DFT results

the reaction CH4* → CH3* + H* on Mo(110) precovered with 7.1 CH3 per nm², 1.12 nm² cell
functional: rev-vdW-DF2
remark: the layer rearranges into a higher form than its reference, and a lower one may exist
d<sub>TS</sub>(C-H), breaking bond: 1.50 Å
magnitude of the imaginary vibrational wavenumber at the saddle point, slab kept rigid: 1044 cm^-1
transition-state net Bader charge of the adsorbate: -0.40 e
zero-point energy correction to the forward activation energy: -0.12 eV

cyclo[C(C(C)(CH<sub>2</sub>))CH(O)CHC(C)CHCH](ads) → cyclo[C(C(C)(CH<sub>2</sub>))CH(O)CC(C)CHCH](ads) + H(ads) on Ru(0001)
functional: rev-vdW-DF2
d<sub>TS</sub>(C-H), breaking bond: 1.75 Å
magnitude of the imaginary vibrational wavenumber at the saddle point, slab kept rigid: 872 cm^-1
transition-state net Bader charge of the adsorbate: -1.93 e
zero-point energy correction to the forward activation energy: -0.20 eV